DFT results

| Crystal | Case | Theory | Remark | Thermochemical threshold Eth(0 K) [eV] |
|---|---|---|---|---|
| gas-phase dissociative ionization e⁻ + AlH2(nBu) → AlH2 + nBu⁺ (rearranged) + 2 e⁻ | - | r2SCAN-D4//ωB97X-D3(BJ) | not checked against measurements | 10.14 |
| electron-induced dipolar dissociation of gaseous TeO2F2 into O⁻ and TeOF2⁺ | - | CCSD(T)//ωB97X-D3(BJ) | not checked against measurements | 11.78 |
| gas-phase dissociative electron attachment e⁻ + InMe2(NMe3) → InMe2⁻ + NMe3 | - | r2SCAN-D4//ωB97X-D3(BJ) | not checked against measurements | -0.49 |
| the gas-phase ion-pair formation e⁻ + TaCl2(OEt) → TaCl(OEt)⁺ + Cl⁻ + e⁻ | - | ωB97M-V//ωB97X-D3(BJ) | not checked against measurements; spin-contaminated; a ground state's spin is unsure | 8.33 |
| the gas-phase dissociative ionization e⁻ + Ru(allyl)(CO) → Ru(CO) + allyl⁺ + 2 e⁻ | - | PBE0-D3(BJ)//ωB97X-D3(BJ) | not checked against measurements | 11.00 |
| the gas-phase dissociative electron attachment e⁻ + SeO3 → SeO2⁻ + O | - | r2SCAN-D4//ωB97X-D3(BJ) | not checked against measurements | 0.30 |
| the gas-phase ion-pair formation e⁻ + TaCl(OMe) → TaCl⁻ + OCH3⁺ (rearranged) + e⁻ | - | PBE0-D3(BJ)//ωB97X-D3(BJ) | not checked against measurements; a ground state's spin is unsure | 11.49 |
| electron-induced dipolar dissociation of gaseous IrClBr into Cl⁻ and IrBr⁺ | - | B2GP-PLYP-D3(BJ)//ωB97X-D3(BJ) | not checked against measurements | 9.20 |
| NbF2⁻ + O dissociation channel of electron attachment to an isolated NbOF2 molecule | - | B2GP-PLYP-D3(BJ)//ωB97X-D3(BJ) | not checked against measurements | 6.38 |
| gas-phase dissociative electron attachment e⁻ + GaMe2(OiPr) → GaMe(OiPr)⁻ + CH3 | - | B2GP-PLYP-D3(BJ)//ωB97X-D3(BJ) | not checked against measurements | 1.69 |
| gas-phase negative-ion formation process ZrCl + e⁻ → Cl⁻ + Zr | - | PBE0-D3(BJ)//ωB97X-D3(BJ) | not checked against measurements; a ground state's spin is unsure; an atom's spin-orbit lowering may be too small | 1.49 |
| electron-induced dipolar dissociation of gaseous RhH(CO) into H⁻ and Rh(CO)⁺ | - | B2GP-PLYP-D3(BJ)//ωB97X-D3(BJ) | not checked against measurements | 10.20 |
| gas-phase dissociative electron attachment e⁻ + HfCl4(NHMe2) → HfCl4⁻ + HNMe2 | - | ωB97M-V//ωB97X-D3(BJ) | not checked against measurements | -0.02 |
| gas-phase dissociative ionization e⁻ + ZnEt2(PMe3) → ZnEt(PMe3) + C2H5⁺ + 2 e⁻ | - | PBE0-D3(BJ)//ωB97X-D3(BJ) | not checked against measurements | 10.86 |
| the gas-phase dissociative electron attachment e⁻ + MoF2Cl4 → MoF2Cl3 + Cl⁻ | - | ωB97M-V//ωB97X-D3(BJ) | not checked against measurements; far from the other functionals | -2.43 |
| gas-phase dissociative ionization e⁻ + SiMe3(NHtBu) → SiMe2(NHtBu) + CH3⁺ + 2 e⁻ | - | PBE0-D3(BJ)//ωB97X-D3(BJ) | not checked against measurements | 13.71 |
| gas-phase dissociative ionization e⁻ + InPhCl2 → InPhCl⁺ + Cl + 2 e⁻ | - | PBE0-D3(BJ)//ωB97X-D3(BJ) | not checked against measurements | 10.66 |
| the gas-phase dissociative electron attachment e⁻ + ZrCl4(AsH3) → ZrCl3(AsH3) + Cl⁻ | - | B2GP-PLYP-D3(BJ)//ωB97X-D3(BJ) | not checked against measurements | 1.30 |
| electron-induced dipolar dissociation of gaseous HfFCl into Cl⁻ and HfF⁺ | - | r2SCAN-D4//ωB97X-D3(BJ) | not checked against measurements | 8.65 |
| gas-phase dissociative ionization e⁻ + Zn(OH)(iPr-amd) → Zn(OH) + iPr-amd⁺ (rearranged) + 2 e⁻ | iPr-amd: N,N'-diisopropylacetamidinato | r2SCAN-D4//ωB97X-D3(BJ) | not checked against measurements | 9.22 |
| gas-phase ion-pair formation e⁻ + Fe(C4H6) → Fe⁻ + 1,3-C4H6⁺ + e⁻ | ligand: butadiene | PBE0-D3(BJ)//ωB97X-D3(BJ) | not checked against measurements | 9.63 |
| gas-phase electron-impact dissociative ionization e + GeHF → GeH⁺ + F + 2e | - | PBE0-D3(BJ)//ωB97X-D3(BJ) | not checked against measurements | 12.99 |
| gas-phase dissociative electron attachment e⁻ + HfCp → Hf + Cp⁻ | - | r2SCAN-D4//ωB97X-D3(BJ) | not checked against measurements; an atom's spin-orbit lowering may be too small | 2.57 |
| gas-phase dissociative ionization e⁻ + Si(NMe2)(OH) → Si(OH) + NMe2⁺ + 2 e⁻ | - | PBE0-D3(BJ)//ωB97X-D3(BJ) | not checked against measurements; a ground state's spin is unsure; the ion is taken intact, though it has a lower isomer | 12.54 |
| gas-phase dissociative ionization e⁻ + ZrCl2(OtBu) → ZrCl2 + OtBu⁺ (rearranged) + 2 e⁻ | - | ωB97M-V//ωB97X-D3(BJ) | not checked against measurements | 11.23 |
| dipolar dissociation (DD) channel e⁻ + Si(SiH3)2 → [SiH3]⁻ + [Si(SiH3)]⁺ + e⁻ (gas phase) | - | PBE0-D3(BJ)//ωB97X-D3(BJ) | not checked against measurements | 9.10 |
| gas-phase ion-pair formation e⁻ + GeHMe → GeMe⁺ + H⁻ + e⁻ | - | B2GP-PLYP-D3(BJ)//ωB97X-D3(BJ) | not checked against measurements | 9.26 |
| the gas-phase dissociative ionization e⁻ + GaCl2(OPh) → GaCl2⁺ + OPh + 2 e⁻ | - | B2GP-PLYP-D3(BJ)//ωB97X-D3(BJ) | not checked against measurements; spin-contaminated | 11.28 |
| the gas-phase dissociative ionization e⁻ + OH → O⁺ + H + 2 e⁻ | - | r2SCAN-D4//ωB97X-D3(BJ) | not checked against measurements | 18.12 |
| gas-phase DEA channel CF3OCH3 + e⁻ → CF3⁻ + OCH3 | parent molecule: methyl trifluoromethyl ether | ωB97M-V//ωB97X-D3(BJ) | not checked against measurements | 2.63 |
| electron-induced dipolar dissociation of gaseous CF3CHF into H⁻ and CF3CF⁺ | parent molecule: 1,2,2,2-tetrafluoroethyl radical | r2SCAN-D4//ωB97X-D3(BJ) | not checked against measurements | 13.73 |
| gas-phase electron-impact dissociative ionization e + SnFCl3 → SnCl3⁺ + F + 2e | - | B2GP-PLYP-D3(BJ)//ωB97X-D3(BJ) | not checked against measurements | 13.22 |